First-principles data

C₂GaV [#156], +4.5% [0001] uniaxial strain by r2SCAN meta-GGA (remark: doubtful: it relaxed to a cell whose proportions differ from the given one's by over 8%) => electronic DOS in a window of about ±0.2 eV centered on the Fermi energy 0.235 states/eV per atom, strain energy per atom 7.935 meV per atom, σ (uniaxial, tension positive) 4.581 GPa
ordered SnSe₀.₅Te₀.₅ [#99] by rev-vdW-DF2 => electronic DOS in a window of about ±0.2 eV centered on the Fermi energy 0.436 states/eV per atom, ⟨vF⟩ 6.067 10⁵ m/s
Br₂Cu₂S [#47] by r2SCAN+D4 => electronic DOS in a window of about ±0.2 eV centered on the Fermi energy 0.910 states/eV per atom
AlCu [#194] by DFT (PBEsol) => electronic DOS in a window of about ±0.2 eV centered on the Fermi energy 0.434 states/eV per atom, ⟨vF⟩ 9.642 10⁵ m/s
CoIr₃ [#47], using the CoCu₃ cell parameters by r2SCAN meta-GGA => electronic DOS in a window of about ±0.2 eV centered on the Fermi energy 0.965 states/eV per atom
Re2CoGa [Fm-3m] by DFT (PBE) => electronic DOS in a window of about ±0.2 eV centered on the Fermi energy 1.347 states/eV per atom, spin polarization P close to the Fermi level -47.49 %, max. atomic spin moment ms 0.898 μ_B
ordered AlSb₀.₅P₀.₅ [#166] by PBE+D3(BJ) => electronic DOS in a window of about ±0.2 eV centered on the Fermi energy 0.368 states/eV per atom, ⟨vF⟩ 8.812 10⁵ m/s
Au₂Li [#164] by r2SCAN meta-GGA => electronic DOS in a window of about ±0.2 eV centered on the Fermi energy 0.244 states/eV per atom, ⟨vF⟩ 12.67 10⁵ m/s
WC-type NNb, (0001) biaxial strain, ε = -0.8% by PW91 => electronic DOS in a window of about ±0.2 eV centered on the Fermi energy 0.109 states/eV per atom
MnCoNi2 [Pmmm], +0.75% uniaxial strain along [010] by DFT-LDA => electronic DOS in a window of about ±0.2 eV centered on the Fermi energy 1.407 states/eV per atom, ⟨vF⟩ 1.938 10⁵ m/s, spin polarization P close to the Fermi level 2.70 %, max. atomic spin moment ms 2.648 μ_B
ordered AuGa₀.₅Al₁.₅ [#47] by r2SCAN meta-GGA => electronic DOS in a window of about ±0.2 eV centered on the Fermi energy 0.363 states/eV per atom
C₂NbZr [#166] by DFT (PBEsol) => electronic DOS in a window of about ±0.2 eV centered on the Fermi energy 0.316 states/eV per atom, ⟨vF⟩ 6.302 10⁵ m/s
GePdPt₃Si₃ [#6], (001) biaxial strain, ε = -0.8% by DFT (PBE) => electronic DOS in a window of about ±0.2 eV centered on the Fermi energy 0.275 states/eV per atom, strain energy per atom 1.544 meV per atom, avg. in-plane stress (+ = tension) -1.833 GPa
Co3NiSi4 [R3], at 6 GPa by RPBE => electronic DOS in a window of about ±0.2 eV centered on the Fermi energy 0.383 states/eV per atom
HfN₅Nb₂Zr₂ [#160], (0001) biaxial strain, ε = -1.6% by r2SCAN meta-GGA => electronic DOS in a window of about ±0.2 eV centered on the Fermi energy 0.322 states/eV per atom, avg. in-plane stress (+ = tension) -7.534 GPa
Al₂NbO₆Sr [#164] by DFT (PBE) => electronic DOS in a window of about ±0.2 eV centered on the Fermi energy 0.494 states/eV per atom
Ta2WMo2 [I4mm], +1.5% biaxial strain in the (001) plane, other dimensions held by r2SCAN meta-GGA => electronic DOS in a window of about ±0.2 eV centered on the Fermi energy 0.504 states/eV per atom
NiSi₃TiZr [#38] by DFT (PBE) => electronic DOS in a window of about ±0.2 eV centered on the Fermi energy 0.738 states/eV per atom
MoP [#187] by DFT-LDA => electronic DOS in a window of about ±0.2 eV centered on the Fermi energy 0.373 states/eV per atom, ⟨vF⟩ 6.455 10⁵ m/s
Mn₃TaZn₄ [#65], (100) biaxial strain, ε = -0.75% by DFT (PBEsol) => electronic DOS in a window of about ±0.2 eV centered on the Fermi energy 0.654 states/eV per atom, spin polarization P close to the Fermi level -12.66 %, max. atomic spin moment ms 2.875 μ_B, strain energy per atom 0.469 meV per atom, avg. in-plane stress (+ = tension) -0.725 GPa
CHfNNb [#160] by r2SCAN meta-GGA => electronic DOS in a window of about ±0.2 eV centered on the Fermi energy 0.326 states/eV per atom, ⟨vF⟩ 6.803 10⁵ m/s
TaTiSi2 [R-3m], -3% biaxial strain in the (0001) plane, other dimensions held by r2SCAN meta-GGA => electronic DOS in a window of about ±0.2 eV centered on the Fermi energy 0.522 states/eV per atom, ⟨vF⟩ 4.616 10⁵ m/s
Pt₂Se₆V [#12] by PBE+D3(BJ) => electronic DOS in a window of about ±0.2 eV centered on the Fermi energy 0.461 states/eV per atom, spin polarization P close to the Fermi level 65.71 %, max. atomic spin moment ms 1.465 μ_B
MnO [#131] by DFT (PBEsol) (remark: not the ground state) => electronic DOS in a window of about ±0.2 eV centered on the Fermi energy 0.539 states/eV per atom, ⟨vF⟩ 2.591 10⁵ m/s, spin polarization P close to the Fermi level -23.35 %, max. atomic spin moment ms 3.123 μ_B [lab value: MnO (Fm-3m): ordered moment = 4.58 μB (for Mn)]
A15 V3Si [Pm-3n] by TPSS (remark: doubtful) => electronic DOS in a window of about ±0.2 eV centered on the Fermi energy 1.506 states/eV per atom
S₂Se₂VW [#187] by PBE+D3(BJ) => electronic DOS in a window of about ±0.2 eV centered on the Fermi energy 0.241 states/eV per atom, spin polarization P close to the Fermi level -6.79 %, max. atomic spin moment ms 0.784 μ_B
ordered PtGe₀.₅Si₀.₅ [#31] by revTPSS => electronic DOS in a window of about ±0.2 eV centered on the Fermi energy 0.227 states/eV per atom
CHfTi [#160] by SCAN => electronic DOS in a window of about ±0.2 eV centered on the Fermi energy 0.607 states/eV per atom, ⟨vF⟩ 3.274 10⁵ m/s
B2 CoAl [Pm-3m], on the lattice of CoFe by DFT (PBEsol) => electronic DOS in a window of about ±0.2 eV centered on the Fermi energy 0.439 states/eV per atom, ⟨vF⟩ 3.122 10⁵ m/s, max. atomic spin moment ms 0.000 μ_B
TaTi [#65] by DFT (PBEsol) => electronic DOS in a window of about ±0.2 eV centered on the Fermi energy 1.816 states/eV per atom, ⟨vF⟩ 3.474 10⁵ m/s
rutile MoO₂ by AM05 => electronic DOS in a window of about ±0.2 eV centered on the Fermi energy 0.667 states/eV per atom, spin polarization P close to the Fermi level 30.20 %, max. atomic spin moment ms 0.961 μ_B
body-centered cubic Ag by AM05 => electronic DOS in a window of about ±0.2 eV centered on the Fermi energy 0.287 states/eV per atom, ⟨vF⟩ 13.59 10⁵ m/s